## Mo1 O5 Zn3 [C2/m, no. 12]
DFT (r2SCAN) results
volume per atom: 10.8 Å³ per atom

## Ga6 La2 Sc1 [P6̄m2, no. 187]
DFT (r2SCAN) results
magnetization M: 0.00 Bohr magnetons per atom

## Cu7 Fe10 Mn1 O24 [C2/m, no. 12]
DFT (r2SCAN) results
shear modulus μ: 63 GPa
tensile modulus: 169 GPa

## Al6 Fe3 Mo1 Si2 [C222, no. 21]
DFT (r2SCAN) results
calculated minimum direct energy gap: 0.70 eV

## Ca1 N2 Na1 Ni2 [P4₂/nnm, no. 134]
DFT (r2SCAN) results
remark: the magnetic order is undecided
largest atomic magnetic moment: 0.18 μB
μ_0M_s: 0.00 T
magnitude of the spin polarisation of the Fermi-level density of states: 0.00 %
magnetic energy difference ΔE = E_other − E_FM (lowest-energy other order): -1 meV per magnetic atom

## As2 Cr1 Sn1 Sr1 [P4/nmm, no. 129]
DFT (r2SCAN) results
magnetization M: 0.00 Bohr magnetons per atom

## Ni11 S24 [P2/m, no. 10]
DFT (PBEsol) results
enthalpy of formation: -0.34 eV per atom

## Al3 N4 Y1 [P6₃mc, no. 186]
DFT (r2SCAN) results
enthalpy of formation: -1.53 eV per atom

## In1 N6 Ta3 [C2/m, no. 12]
DFT (r2SCAN) results
calculated band gap: 0.00 eV

## B1 Be1 H2 O5 Y1 [P2₁/c, no. 14]
hybrid DFT (HSE06) results
calculated band gap: 6.61 eV

## Al6 C6 Cr8 Sc1 Zr3 [Cm, no. 8]
DFT (r2SCAN) results
calculated band gap: 0.00 eV

## LiZnSb [F-43m]
r2SCAN+rVV10 results
enthalpy of formation: -0.44 eV per atom

## Sc3In2N5 [Pnma]
DFT (r2SCAN) results
enthalpy of formation: -1.16 eV per atom

## As6 I2 Mg1 O18 Sr3(0001) slab [P3, no. 143]
r2SCAN+rVV10 results
surface energy per unit area: 0.13 J/m²

## Ge1 H2 Mg1 O4 [P2₁, no. 4]
HSE06+D3 results
calculated band gap: 5.33 eV

## Cr3 Ge1 [Pm3̄n, no. 223]
DFT (PBEsol) results
magnetization M: 0.00 Bohr magnetons per atom

## B1 Mg1 Ni1 O4 [Pnma, no. 62]
hybrid DFT (HSE06) results
enthalpy of formation: -2.17 eV per atom

## Bi2 Cu1 Rb3 S5 [P2/c, no. 13]
r2SCANh results
calculated minimum direct energy gap: 1.50 eV
ρ_calc: 4.66 g/cm3
energy relative to competing phases: 37 meV atom⁻¹

## Mg2 S5 V3 [P6̄m2, no. 187]
PBEsol+DMFT at 600 K results
magnetic-ion PDOS normalized to the total DOS at the poorer DMFT gap edge (0 when the gap is absent or determined by a wide band): 87 %

## Cl1 Te2 Tl5 [I4/mcm, no. 140]
r2SCAN+rVV10 results
calculated band gap: 0.12 eV

## Ir2 O6 Si1 [Pnma, no. 62], without spin polarization
DFT (r2SCAN) results
calculated band gap: 0.00 eV

## C2 Pt1 Rb2 [P3̄m1, no. 164]
r2SCAN+rVV10 results
enthalpy of formation: -0.13 eV per atom

## O7 Ru1 Te1 Ti1 [P2₁/c, no. 14]
r2SCAN+rVV10 results
enthalpy of formation: -1.71 eV per atom

## germanium(IV) fluoride(310) slab [I4̄3m, no. 217]
DFT (r2SCAN) results
surface energy per unit area: 0.08 J/m²

## Ga2 O5 Pd1 [C2/c, no. 15]
r2SCAN+rVV10 results
magnetization M: 0.00 Bohr magnetons per atom

## Mo3 O12 Tc1 [P1, no. 1]
r2SCAN+U results
volume per atom: 13.4 Å³ per atom

## Ga2 Mn3 Si4 [Cmcm, no. 63]
DFT (r2SCAN) results
shear modulus μ: 111 GPa
tensile modulus: 257 GPa

## Co2 In1 Sc1 [Fm3̄m, no. 225]
DFT (r2SCAN) results
magnetization M: 0.00 Bohr magnetons per atom

## N1 Ta1 Y1 [Pmmn, no. 59]
DFT (r2SCAN) results
volume per atom: 15.9 Å³ per atom

## AlPO4 [P-1]
DD-RSH-CAM results
calculated band gap: 10.75 eV
expt.: AlPO4 (phase not stated): optical gap = 8.1 eV

## As1 Co1 K1(001) slab [P4/nmm, no. 129], without spin polarization
r2SCAN+rVV10 results
work function φ: 2.60 eV

## Li6TiSi [Pmn21]
DFT (r2SCAN) results
ρ_calc: 1.24 g/cm3
energy relative to competing phases: 56 meV atom⁻¹
E_coh per atom: 2.52 eV per atom
N(E_F): 0.44 per eV per atom